| Compound | Space group | Case | Theory | Density of states within about 0.2 eV of the Fermi energy [states/eV per atom] | Near-EF spin polarization [%] | Largest on-site spin moment [μ_B] |
|---|---|---|---|---|---|---|
| tetragonal TaCoGe | P4/nmm, No. 129 | on the lattice of TaPdGe | PBE | 1.007 | -14.95 | 0.831 |